First-principles data

* ordered Zr0.25Ti0.75O2 (space group C222), uniaxially strained by -1% along [001]: DFT-PBE E_strained − E_unstrained 0.572 meV atom⁻¹, σ (uniaxial, tension positive) -1.425 GPa
* MgO (space group Pm-3n): DFT-r2SCAN (remark: doubtful: it includes the strain energy of another functional's geometry) relative energy vs. the P63/mmc polymorph 139.2 meV atom⁻¹
* B2 W0.5Mo0.5: DFT (LDA) density of states within about 0.2 eV of the Fermi energy 0.515 states/eV per atom, Fermi velocity averaged over the Fermi surface 6.608 10⁵ m/s, relative energy vs. the P21/m polymorph -12.29 meV atom⁻¹
* Mg5Zn2O7 (space group C2/m): DFT-PBEsol cell volume per atom 9.5 A^3/atom
* YSc2InN4 (space group I4/mmm): DFT-r2SCAN (remark: doubtful: two programs disagree under PBEsol) orientationally averaged effective hole mass (harmonic average) 0.536 m0
* Hg2AsF (space group R3m), at 10 GPa: DFT-PBEsol density of states within about 0.2 eV of the Fermi energy 0.263 states/eV per atom, Fermi velocity averaged over the Fermi surface 6.491 10⁵ m/s
* B2NAs (space group P3m1): PET-OMat-S (machine-learned potential) min. optical phonon freq. at Γ (imag. as negative) 179.9 cm-1
* antiperovskite Co3SnC (space group Pm-3m), ε_biax = -1.2% in the (001) plane: DFT-PBE mass per unit volume 9.135 g cm⁻³, average nearest-neighbour interatomic distance 2.064 Å, d_min(Co–first shell) 1.898 Å, distance from Co to its farthest first-shell neighbor 1.939 Å, strain component in the direction normal to (001) 0.935 %
* MgSnAs2 (space group P3m1): DFT-PBE (remark: doubtful) elastic stiffness coefficient c44 13.37 GPa, Poisson's ratio from the Hill-averaged bulk and shear moduli 0.331, polycrystalline longitudinal sound velocity 3.918 km/s, transverse elastic wave velocity in the polycrystal 1.969 km/s, θ_D from the mean sound velocity 214.8 K
* cadmium telluride (CdTe), ε_biax = -0.75% in the (001) plane: PBEsol+D3 min. optical phonon freq. at Γ (imag. as negative) 150.2 cm-1
* Li4MnCo3O8 (space group R-3m), -3% biaxial strain in the (0001) plane, other dimensions held: DFT-HSE06 calculated energy gap 0.00 eV
* Li2HfO3 (space group C2/m), +2% biaxial strain in the (001) plane: GW (G0W0@PBEsol) calculated minimum direct band gap 6.803 eV